Calculated properties

[r2SCAN+rVV10] K2IrCl6 [Fm-3m]: volume magnetization μ0M = 0.053 T, degree of spin polarisation at the Fermi energy = -100 %
[r2SCAN] UPu₂HfN₄ [P2/m, No. 10]: volume magnetization μ0M = 0.99 T, degree of spin polarisation at the Fermi energy = 20 %